optB88-vdW on rev-vdW-DF2 geometries gives an ordered monolayer of the phosphonic acid C8H19O3P (R-PO(OH)2 → RPO3* + H2, R = octyl) on bare Pt(111) (5 molecules per nm², 1 per cell) (remark: not checked against measurements) a reaction energy per molecule (from the uncoated surface and the gas, negative if favourable) of -0.72 eV. rev-vdW-DF2 predicts that an ordered monolayer of the carboxylic acid C9H18O2 (R-COOH → RCOO* + H*, R = octyl, H* on a surface anion) on unpassivated (110) face of rutile-structured SnO₂ (3.11 molecules per nm², 2 per cell) (remark: not checked against measurements; sensitive to the slab's thickness) has a reaction energy per molecule (from the uncoated surface and the gas, negative if favourable) of -2.89 eV and a reaction energy per area (from the uncoated surface and the gas, negative if favourable) of -9.0 eV/nm². BEEF-vdW on rev-vdW-DF2 geometries gives an ordered monolayer of the alcohol C10H5F17O (R-OH → RO* + H*, R = 1H,1H,2H,2H-perfluorodecyl, H* on a surface anion) on bare hexagonal La₂O₃(0001) (2.49 molecules per nm², 1 per cell) (remark: not checked against measurements; includes a rearrangement of the surface) a reaction energy per molecule (from the uncoated surface and the gas, negative if favourable) of -1.40 eV. rev-vdW-DF2 gives an ordered monolayer of the amine C6H7N (R-NH2 → RNH2*, R = phenyl) on pristine Ni(111) (4.81 molecules per nm², 2 per cell) (remark: not checked against measurements) a reaction energy per molecule (from the uncoated surface and the gas, negative if favourable) of -0.86 eV, a reaction energy per area (from the uncoated surface and the gas, negative if favourable) of -4.1 eV/nm² and a work function of the uncoated surface of 5.36 eV.